First-principles data

Cr3Al4 (space group I4/mmm), neutral Cr vacancy (8-fold site), 35-atom cell, Cr-rich by SevenNet-l3i5 (machine-learned potential) → formation enthalpy 0.05 eV
Ba$_{2}$CuO$_{4}$ (space group I4/mmm, no. 139), V$_{O}^{0}$ center (next to 1 Cu), 35-atom host supercell, chemical potentials taken from the elemental phases by r2SCAN → formation enthalpy 0.63 eV
HfZr3Zn8 (space group P3m1), neutral Zr-on-Zn antisite (site 1 of 4), 36-atom cell, from the pure elements by r2SCAN+SOC → formation enthalpy 0.66 eV
Cd$_{7}$ZnS$_{7}$Te (space group R3m, no. 160), V$_{S}^{0}$ center (site 6 of 7), 48-atom host supercell, chemical potentials taken from the elemental phases by r2SCAN+SOC (remark: doubtful: it includes the strain energy of another functional's geometry) → formation enthalpy 3.08 eV
Hf$_{3}$MnIr$_{2}$ (space group P4/mmm, no. 123), B$_{i}^{0}$ center, 24-atom host supercell, chemical potentials taken from the elemental phases by LDA (remark: doubtful: it includes the strain energy of another functional's geometry) → formation enthalpy -0.29 eV
Ta$_{3}$NbCo$_{12}$ (space group P$\bar{6}$m2, no. 187), Ta$_{Co}^{0}$ center (next to 8 Co, 1 Nb and 3 Ta), 48-atom host supercell, chemical potentials taken from the elemental phases by OFR2 (remark: doubtful: it includes the strain energy of another functional's geometry) → formation enthalpy 1.18 eV
RuNi$_{4}$Al$_{5}$ (space group P4/m, no. 83), Ru$_{Ni}^{0}$ center, 30-atom host supercell, chemical potentials taken from the elemental phases by AM05 (remark: doubtful: it includes the strain energy of another functional's geometry) → formation enthalpy 0.05 eV
Y$_{6}$GaTe$_{5}$ (space group C2/m, no. 12), V$_{Y}^{0}$ center (site 1 of 2), 36-atom host supercell, chemical potentials taken from the elemental phases by HSE06 (remark: doubtful: it includes the strain energy of another functional's geometry) → formation enthalpy 1.54 eV